WC run on Ge1 O6 Ti2 (#5) finished: calculated band gap = 3.8 eV
r2SCAN+rVV10 run on Mo2SSe3 (P3m1), neutral S interstitial, 24-atom cell, from the pure elements (remark: doubtful: it includes the strain energy of another functional's geometry) finished: formation energy = 3.2 eV
r2SCAN run on Ag1 Cl2 Li1 (#59) finished: electron effective mass = 0.42 electron masses
HSE06@PBE run on ordered AlSb₀.₇₅P₀.₂₅ (#111), -1% biaxial strain in the (001) plane finished: calculated widest gap near the Fermi level = 1.492 eV, calculated gap between filled and empty levels = 1.492 eV
PBEsol run on (001)-oriented MnP-type CrP surface, 5.9 Å thick film (remark: doubtful) finished: density of states within about 0.2 eV of the Fermi level = 1.275 states/eV per atom
PBE run on (101̄0)-oriented C3 Hf2 Zr1 surface (#164), 11.3 Å thick film (remark: doubtful: it includes the strain energy of another functional's geometry) finished: surface energy = 3.9 J/m²
PET-OMat-S (machine-learned potential) run on Co6 Ge2 Mg1 Si4 (#156) finished: shear modulus (Hill average) = 94.41 GPa, Young's modulus (Hill average) = 239.1 GPa, highest zone-centre vibration of the computed cell = 451.1 cm⁻¹
PBE run on (001)-oriented Mo5 W2 surface (#12), 5.2 Å thick film finished: mean distance to the nearest neighbour = 2.562 Å, distance between the film's outermost nuclei = 4.167 Å, shortest distance between two atoms = 2.541 Å
LDA run on Hf1 O6 Sr2 Ti1 (#87), O-site N (N_O) (6-fold site), dopant: N, 16.7% finished: net spin moment of the cell = 1 μB, largest spin moment on one atom = 0.252 μB
PET-OMAD-S (machine-learned potential) run on Hf2Zr2CN3 (R3m) finished: volume = 12 Å³ per atom
PBEsol run on Al1 Ga1 In2 O6 (#187), neutral vacant O site (Va_O) (next to 1 Ga and 3 In), 30-site supercell, all Δμ = 0 relative to the elemental phases finished: formation energy = 4.5 eV
PBE run on C1 In1 Sc1 Ta1 (#187), neutral vacant C site (Va_C), 32-site supercell, all Δμ = 0 relative to the elemental phases finished: formation energy = 3.0 eV